gaseous tetraethoxozirconium (Zr(OEt)4), O atom (bonded to C and Zr; one of 4 alike), isolated molecule by RPBE ΔSCF on r2SCAN+rVV10 geometries (remark: its lab check passed, but lacked some of these elements) => core-level O 1s binding energy (from the vacuum level, calibrated to one measured line) 536.37 eV, core-level O 1s binding-energy shift (relative to O bonded to 2 H in gaseous H2O) -3.53 eV
Pt_Al defect 4.1 Å beneath the Al/Co-terminated (110) surface of CoAl by rev-vdW-DF2 (remark: run without spin, though it may be magnetic) => height of Pt above the clean surface's top atoms -4.08 Å, displacement of Pt from the lattice site 0.04 Å, distance from Pt to the nearest Co 2.51 Å, distance from Pt to the nearest Al 2.79 Å, Bader charge of Pt -1.21 e, largest displacement of a host atom 0.10 Å
a-SiO2 slab with 4.1 surface OH per nm², reaction O-H* + SiH4 → O-SiH3* + H2, 1.45 nm² cell, gas at 10 Pa by transition-state theory on ωB97M-V//r2SCAN+rVV10 (remark: r2SCAN+rVV10 missed its lab check on sticking probabilities; one patch of a glass that a learned potential made; the slab has a lower form) => Arrhenius activation energy of the reaction from the adsorbed state (250 °C) 1.64 eV, log10 of the rate constant of the reaction from the adsorbed state in s⁻¹ (250 °C) -5.1, log10 of the reverse rate constant in s⁻¹ (250 °C) -13.7, log10 of the reaction probability per collision (250 °C) -16.8
Ge2Sc [Cmcm], (111) top surface, current in that plane and perpendicular to [10-1], single crystal with fully diffuse surfaces by r2SCAN + a Boltzmann size-effect model (remark: not checked against measurements; its bulk resistivity comes from a calculation that missed its lab check) => thin-film resistivity at 295 K (5 nm thick) 52.3 μΩ cm, thin-film resistivity at 295 K (10 nm thick) 41.4 μΩ cm, thin-film resistivity at 295 K (20 nm thick) 35.8 μΩ cm
gas-phase dissociation Si(CH2SiMe3)F3⁺ → Si(CH2SiMe3)F2 + F⁺ by ωB97M-V//ωB97X-D3(BJ) (remark: not checked against measurements) => dissociation energy at 0 K 14.86 eV
polar orthorhombic ZrO2 (space group 29) with cation-site Ca at 6.25% and compensating O vacancies on 3.12% of the O sublattice, stress-free, one quasi-random Zr30Ca2O62 cell, uniform polarization reversal with oxygen crossing the cation planes, through Pbcm by HSE06 on r2SCAN+rVV10 geometries (remark: not checked against measurements; the polar phase is strongly distorted) => switching barrier 180.5 meV per formula unit
gas-phase reaction Ti(nPr)(OMe)3 → TiH(OMe)3 + propene by r2SCAN-D4//PBE0-D3(BJ) (remark: not checked against measurements) => activation enthalpy at 298 K (one step) 134.7 kJ/mol
amorphous form of Ga2O3, O atom (bonded to 3 Ga at 1.80 to 1.92 Å) (the higher in coupling of 2 such), defect-free, quenched sample 2 by r2SCAN with semicore states (remark: such values missed their lab check; a learned potential made the glass) => quadrupole coupling C_Q of ¹⁷O 4.95 MHz
atomic I adsorbed on Ni-terminated δ-Ni2Si(100) (axes b < a < c) precovered with 6.7 I per nm², 1.05 nm² cell by rev-vdW-DF2 => net Bader charge on the adsorbate -0.21 e, work function change on adsorption -0.05 eV, highest harmonic wavenumber of the adsorbate 119 cm-1
the reaction Cu(dmap)2* → Cu(CH3N(CH3)CH2C(CH3)O)(dmap)* + H* on Al-terminated θ-CuAl2(001) precovered with 15.9 Al per nm², 1.83 nm² cell, dmap: 1-dimethylamino-2-propoxide by optB88-vdW//rev-vdW-DF2 (remark: the same calculation in rev-vdW-DF2 missed its lab check on clean surfaces' barriers) => energy of the transition state relative to the gas-phase reactant -3.10 eV, energy of the transition state less that on the clean surface, both relative to the gas 0.48 eV
4H-CSi, Si on the C site, in its lowest form at each charge by hybrid DFT (HSE06) (remark: it may have changed its form; not checked against measurements) => change in formation energy at +2% biaxial strain in the (001) plane (charge +1, Fermi level at the valence band top) -668 meV
SiF3CH3 adsorbed on the Mo (110) facet by detailed balance with unit sticking on optB88-vdW//rev-vdW-DF2 (remark: the same calculation in rev-vdW-DF2 missed its lab check on binding energies) => log10 of the desorption rate constant in s⁻¹ (200 °C) 11.6, log10 of the desorption rate constant in s⁻¹ (300 °C) 12.1, log10 of the desorption rate constant in s⁻¹ (400 °C) 12.5
Al3Ni2 [P-3m1], jump of one host Ni atom into a neighboring Ni vacancy, 4.01 Å jump with fractional vector 1, 1, 0 by DFT (r2SCAN) (remark: not checked against measurements; the jump passes through an intermediate minimum) => energy barrier 2.91 eV
H-terminated Si(001)-(2×1), reaction Ga(CH3)3(g) + H* → Ga(CH3)2* + CH4(g) (exchange with a surface group; the two bonds swap partners) at a surface Si atom, 2.36 nm² cell by r2SCAN+rVV10 => length of the new Ga-Si bond in the product 2.40 Å
homogeneous gas reaction GeH4 + CH3 → GeH3 + CH4 (abstraction route) by ωB97X-D3(BJ) => activation entropy at 298 K and 1 bar (from separated reactants, doublet path) -97.4 J/(mol K), zero-point contribution to the activation enthalpy (from separated reactants, doublet path) 2.3 kJ/mol
TiSi(210) surface reaction SiCl3CH3* → SiCl2CH3* + Cl* (Si-terminated slab, cell edges b < c < a) by harmonic transition-state theory on RPBE//rev-vdW-DF2 (remark: the reactant is unbound in this method, so this means little) => log10 of the forward rate constant in s⁻¹ (200 °C) 6.5, log10 of the forward rate constant in s⁻¹ (300 °C) 7.5, log10 of the forward rate constant in s⁻¹ (400 °C) 8.2
ionization of [Zn(H2O)6]²⁺ in water to H⁺ and the conjugate base [Zn(OH)(H2O)5]⁺ by PBE0-D3(BJ)/SMD//B3LYP-D4 with no outer waters and a literature proton hydration energy (remark: the same calculation in ωB97M-V/SMD missed its lab check; the method's mean absolute error on like measurements is 4.1 log units) => pKa at 25 °C 10.6
attack of H2SO4(aq) that breaks the Si–N bond of SiF3-NHSiH3 (a cluster representing silicon nitride), 3 further explicit waters, etchant at 1 mol/L, its parts already together, associative path by ωB97M-V/C-PCM//B3LYP-D4 (remark: this method missed its lab check; rough, as its top isn't a saddle; ωB97M-V's Si-N barriers are far below those from measured etch rates) => Gibbs energy barrier at 25 °C (largest rise from the reactants or any minimum reached first, even off the path) 41.2 kJ/mol, log10 of the Eyring rate per bond in s⁻¹ (25 °C, 1 mol/L of preassociated etchant) 5.6
wet-etch step in which aqueous OH⁻ breaks the Si-O bond of the SiO2 cluster model Si(OH)F2-OSi(OH)3, 3 further explicit waters, etchant at 1 mol/L, associative path by PBE0-D3(BJ)/SMD//B3LYP-D4 (remark: this method missed its lab check; the change with temperature is unreliable) => log10 of the Eyring rate per bond in s⁻¹ (80 °C, 1 mol/L of etchant) 5.1
Si–Ge bond cleavage in SiH2(GeH3)-GeH3 (a cluster model of SiGe) by HF in aqueous solution, 3 further explicit waters, etchant at 1 mol/L, associative path by DLPNO-CCSD(T)/CBS//B3LYP-D4 plus ωB97M-V/SMD solvation (remark: this method missed its lab check; the change with temperature is unreliable; ωB97M-V's barriers for Ge and SiGe are far above those from measured etch rates) => log10 of the Eyring rate per bond in s⁻¹ (80 °C, 1 mol/L of etchant) -3.8
bilayer of WSSe (Se-W-S from the bottom) on MoSSe (S-Mo-Se from the bottom) in AbA BaB stacking, sites lettered from the bottom, anions in capitals, strained to a common lattice by HSE06 on r2SCAN+rVV10 geometries (remark: not checked against measurements) => valence band maximum relative to the vacuum above (at Γ) -6.114 eV, share of the valence band maximum on layer 1 from the bottom 30 %, share of the valence band maximum on layer 2 from the bottom 70 %, conduction band minimum relative to the vacuum above (at K) -4.352 eV, share of the conduction band minimum on layer 1 from the bottom 100 %, share of the conduction band minimum on layer 2 from the bottom 0.00 %
low-density a-InGaZnO4 (ρ = 5.53 g/cm³), H on metal at an O vacancy holding one H (charge -1; with two electrons trapped on metals) by DFT (r2SCAN) (remark: such values missed their lab check, which had only other elements; a learned potential made the glass; some sites may ionize in a larger cell; some sites aren't minima in HSE06; some sites include a lasting rearrangement of the glass; most sites are probably less stable than at charge +1) => size of the quadrupole coupling C_Q of ²H (mean over 24 sites) 0.066 MHz, size of the quadrupole coupling C_Q of ²H (lowest of 24 sites) 0.023 MHz, size of the quadrupole coupling C_Q of ²H (highest of 24 sites) 0.090 MHz, scatter (1σ) of the size of the quadrupole coupling C_Q of ²H (over 24 sites) 0.015 MHz, size of the quadrupole coupling C_Q of ²H (mean over the 5 sites where it's bonded to 1 Ga) 0.073 MHz, size of the quadrupole coupling C_Q of ²H (mean over the 6 sites where it's bonded to 1 Ga and 1 Zn) 0.073 MHz
reaction ClO2(g) + e⁻ → ClO⁺(g) + O⁻(g) + e⁻ by ωB97M-V//ωB97X-D3(BJ) (remark: not checked against measurements) => thermochemical threshold energy at 0 K 11.77 eV
*SiBr3Cl → *SiBr2Cl + *Br on TaSi2(10-12) (Si-terminated) by rev-vdW-DF2 (remark: not checked against measurements) => reaction energy (each species adsorbed separately) -1.36 eV
IrSi [Pnma], 0.2 at.% excess Ir by RPBE + dilute-defect thermodynamics (remark: the same calculation in r2SCAN missed its lab check on diffusion in compounds; the perfect crystal would probably distort at 0 K; the crystal distorts easily, so it may depend on the cell; may not be converged with the cell's size) => effective activation energy at 300 °C of diffusion by the Si vacancy, formation plus migration (along b) 1.95 eV, effective activation energy at 300 °C of diffusion by the Ir antisite-vacancy pair, formation plus migration (along b) 1.07 eV, effective activation energy at 300 °C of diffusion by the Ir interstitial, formation plus migration (along b) 2.62 eV, effective activation energy at 300 °C of diffusion by the Si interstitial, formation plus migration (along b) 4.28 eV
fluorosilicate glass (SiOF) with 7 atomic percent fluorine (model composition Si36F8O68), reaction Si-F + NH3 → Si-NH2 + HF of one molecule with one Si-F bond, at one 1.58 Å bond picked as typical, with the attacked Si bonded to F at 1.58, O at 1.60, O at 1.61 and O at 1.61 Å, and the leaving F to 1 Si by transition-state theory on r2SCAN+rVV10 (remark: not checked against measurements; the glass is a bond-switching model; may be several orders of magnitude too high; no tunnelling or back reaction) => log10 of the rate constant in s⁻¹ (once the molecule is beside the bond, 25 °C) -8.1, log10 of the rate per bond in s⁻¹ (in equilibrium with the gas at 1 bar, 25 °C) -9.2
gas-phase dissociative ionization e⁻ + GaMe(OMe) → Ga(OMe)⁺ + CH3 + 2 e⁻ by CCSD(T)//ωB97X-D3(BJ) (remark: not checked against measurements) => thermochemical threshold energy at 0 K 9.99 eV
Hf(NH)Br2 adsorbed on the Hf/N-terminated HfN(100) surface by rev-vdW-DF2 (remark: this method missed its lab check) => formation energy (against Hf(s), HBr(g), NH3(g) and H2(g)) -5.95 eV
bare RuAl(110) surface, surface Ru atom (bonded to 6 Al and 4 Ru, and to Cl of the adsorbate; 0.2 Å above the adsorbate-free surface's top heavy atom; one of 4 alike) beside intact adsorbed WCl5, coverage 1.00 per nm² by r2SCAN ΔSCF on r2SCAN+rVV10 geometries (remark: its lab check passed, but had no case like this; at best metastable, as a reacted form is lower; may include a change of magnetic state) => core-level Ru 3d5/2 binding-energy shift (relative to the substrate's own line) 0.40 eV, final-state (screening) part of the Ru 3d5/2 shift (relative to the substrate's own line) -0.12 eV
non-crystalline In-Zn oxide of metal composition In:Zn = 2:1, O atom (bonded to 4 In; 2.95 Å from the defect) at an O vacancy holding one H (charge -1; as H on metal; the missing O was bonded to 3 In; nearest metals In at 1.5 Å, In at 2.1 Å, In at 2.4 Å, Zn at 2.4 Å and In at 3.6 Å) by LAK on r2SCAN geometries (remark: such values missed their lab check; a learned potential made the glass; it may ionize in a larger cell; metals trap two of the electrons, and in HSE06 such forms are almost never as stable as charge +1; includes a lasting rearrangement of the glass) => quadrupole coupling C_Q of ¹⁷O -1.97 MHz
B2 IrAl [Pm-3m], averaged over orientations, single crystal with fully diffuse surfaces by PBEsol + a Boltzmann size-effect model (remark: not checked against measurements; its bulk resistivity comes from a calculation that missed its lab check) => thin-film resistivity at 295 K (5 nm thick) 23.0 μΩ cm, thin-film resistivity at 295 K (10 nm thick) 14.7 μΩ cm, thin-film resistivity at 295 K (20 nm thick) 9.88 μΩ cm, thin-film resistivity at 295 K (50 nm thick) 6.34 μΩ cm
single P impurity on a subsurface Ni site 4.0 Å deep in ferromagnetic Ni(111) by rev-vdW-DF2 => height of P above the clean surface's top atoms -4.01 Å, displacement of P from the lattice site 0.00 Å, distance from P to the nearest Ni 2.45 Å, Bader charge of P -0.24 e, change in the slab's magnetic moment -2.4 μB, largest displacement of a host atom 0.03 Å